First-principles data

Task: estimate the r2SCAN+D4 result for InGaP$_2$ (Cmmm).
Answer: volume 24 Å³/atom

Task: estimate the r2SCAN result for TaNbPt$_6$ (Pmm2).
Answer: volume 16 Å³/atom